First-principles data

compound; method; remark; result
the gas-phase reaction In(C5Me5) → In + C5Me5; a collision-limit estimate on ωB97M(2)//PBE0-D3(BJ); "not checked against measurements; spin-orbit coupling is treated only roughly"; "log10 of the upper limit to the high-pressure-limit rate constant (s⁻¹) at 200 °C -14.0; log10 of the upper limit to the high-pressure-limit rate constant (s⁻¹) at 300 °C -8.5; log10 of the upper limit to the high-pressure-limit rate constant (s⁻¹) at 400 °C -4.6"
gas-phase reaction Sn(CH2SiMe3)Cl3 → SnCl3 + CH2SiMe3; a collision-limit estimate on PBE0-D3(BJ); not checked against measurements; "log10 of the upper limit to the high-pressure-limit rate constant (s⁻¹) at 200 °C -11.1; log10 of the upper limit to the high-pressure-limit rate constant (s⁻¹) at 300 °C -5.6; log10 of the upper limit to the high-pressure-limit rate constant (s⁻¹) at 400 °C -1.7"
the gas-phase reaction TaF3(OH)2 → TaF2(OH)2 + F; a collision-limit estimate on ωB97M(2)//PBE0-D3(BJ); not checked against measurements; "log10 of the upper limit to the high-pressure-limit rate constant (s⁻¹) at 200 °C -47.3; log10 of the upper limit to the high-pressure-limit rate constant (s⁻¹) at 300 °C -36.0; log10 of the upper limit to the high-pressure-limit rate constant (s⁻¹) at 400 °C -28.1"
the gas-phase reaction Cu(OEt) → Cu + OEt; a collision-limit estimate on ωB97M-V//PBE0-D3(BJ); not checked against measurements; "log10 of the upper limit to the high-pressure-limit rate constant (s⁻¹) at 200 °C -10.7; log10 of the upper limit to the high-pressure-limit rate constant (s⁻¹) at 300 °C -6.0; log10 of the upper limit to the high-pressure-limit rate constant (s⁻¹) at 400 °C -2.6"
gas-phase reaction [InCl2(OH)]2 → 2 InCl2(OH); a collision-limit estimate on CCSD(T)//PBE0-D3(BJ); not checked against measurements; "log10 of the upper limit to the high-pressure-limit rate constant (s⁻¹) at 200 °C -4.5; log10 of the upper limit to the high-pressure-limit rate constant (s⁻¹) at 300 °C -0.2; log10 of the upper limit to the high-pressure-limit rate constant (s⁻¹) at 400 °C 2.9"
gas-phase reaction Hf(NHiPr)(NMe2)3 → Hf(NMe2)3 + NHiPr; a collision-limit estimate on ωB97M(2)//PBE0-D3(BJ); not checked against measurements; "log10 of the upper limit to the high-pressure-limit rate constant (s⁻¹) at 200 °C -27.1; log10 of the upper limit to the high-pressure-limit rate constant (s⁻¹) at 300 °C -18.8; log10 of the upper limit to the high-pressure-limit rate constant (s⁻¹) at 400 °C -13.0"
gas-phase reaction [BCl2(NH2)]2 → 2 BCl2(NH2); a collision-limit estimate on CCSD(T)//PBE0-D3(BJ); not checked against measurements; log10 of the upper limit to the high-pressure-limit rate constant (s⁻¹) at 200 °C 12.5
gas-phase reaction S(NEtMe)2 → S(NEtMe) + NEtMe; a collision-limit estimate on r2SCAN-D4//PBE0-D3(BJ); not checked against measurements; "log10 of the upper limit to the high-pressure-limit rate constant (s⁻¹) at 200 °C 1.9; log10 of the upper limit to the high-pressure-limit rate constant (s⁻¹) at 300 °C 5.2; log10 of the upper limit to the high-pressure-limit rate constant (s⁻¹) at 400 °C 7.4"
gas-phase reaction AlCl2(SMe) → AlCl2 + SMe; a collision-limit estimate on r2SCAN-D4//PBE0-D3(BJ); not checked against measurements; "log10 of the upper limit to the high-pressure-limit rate constant (s⁻¹) at 200 °C -20.4; log10 of the upper limit to the high-pressure-limit rate constant (s⁻¹) at 300 °C -13.6; log10 of the upper limit to the high-pressure-limit rate constant (s⁻¹) at 400 °C -8.9"
gas-phase reaction BMe2Cl → BMeCl + Me; a collision-limit estimate on CCSD(T)//PBE0-D3(BJ); not checked against measurements; "log10 of the upper limit to the high-pressure-limit rate constant (s⁻¹) at 200 °C -28.9; log10 of the upper limit to the high-pressure-limit rate constant (s⁻¹) at 300 °C -20.5; log10 of the upper limit to the high-pressure-limit rate constant (s⁻¹) at 400 °C -14.7"
gas-phase reaction GaF2Cl → GaF2 + Cl; a collision-limit estimate on r2SCAN-D4//PBE0-D3(BJ); not checked against measurements; "log10 of the upper limit to the high-pressure-limit rate constant (s⁻¹) at 200 °C -27.0; log10 of the upper limit to the high-pressure-limit rate constant (s⁻¹) at 300 °C -19.4; log10 of the upper limit to the high-pressure-limit rate constant (s⁻¹) at 400 °C -14.0"
gas-phase reaction PMe2Ph → PMe2 + Ph; a collision-limit estimate on ωB97M(2)//PBE0-D3(BJ); not checked against measurements; "log10 of the upper limit to the high-pressure-limit rate constant (s⁻¹) at 200 °C -20.5; log10 of the upper limit to the high-pressure-limit rate constant (s⁻¹) at 300 °C -13.5; log10 of the upper limit to the high-pressure-limit rate constant (s⁻¹) at 400 °C -8.7"